First-principles data

Formula & Space group & Method & Volume [Å³ per atom] \\
\hline
PoO(SeO3) & Ima2 & r2SCAN & 15.6 \\
Ba$_{5}$TiN$_{4}$F$_{2}$ & Amm2 & r2SCAN & 21.1 \\
TiPt4 & P4/mmm & r2SCAN & 15.1 \\
La$_{4}$Sb$_{2}$AsP & P2/m & r2SCAN+rVV10 & 31.5 \\
C15H18N2O & P-1 & r2SCAN+rVV10 & 8.6 \\
FrY(SeO4)2 & P-3 & r2SCAN & 19.8 \\
MnPaO$_{5}$ & C2/c & r2SCAN & 12.7 \\
Mn$_{2}$Pd$_{3}$Zn & P2/m & r2SCAN & 14.5 \\